compound  space group  system  theory  remark  net magnetic moment μ [μ_B/atom]
CoPt2Ni  Pmm2  -  DFT-HSE06  doubtful: the cells may be in different spin or electronic states, so their differences needn't come from the stated change  0.96
VMn2Zn  P4/mmm  (110) surface, 6.2 Å thick  DFT (LDA)  doubtful  0.93
Fe3PdNi6  P21/m  -  DFT-PBEsol  -  1.23
Mg2MnSe3  Imm2  (100) surface, 4.2 Å film  DFT (LDA)  not the ground state  0.83
MnFe2Pt  I4/mmm  -  DFT-PBEsol  not the ground state  2.16
Fe2PtPd  P4/mmm  (110) surface, 5.7 Å film  DFT-PBEsol  -  1.73
FeGaGe  Fddd  (010) surface, 6.4 Å thick  DFT-r2SCAN  -  0.79
Fe2P2O7  P2_1/c  -  DFT-r2SCAN  -  0.73
Pt5Ni  Cmmm  (010) surface, 17.4 Å thick  DFT-r2SCAN  -  0.34
FrRbMnF6  F-43m  (110) surface, 6.3 Å thick  HISS  -  0.33
Mn4GaAl  -  (100) thin film, ~8 Å slab cut parallel to the {110} planes of the tetragonal parent structure  DFT-r2SCAN  -  1.90
CoNiCu2  R3m  -  DFT-PBEsol  -  0.55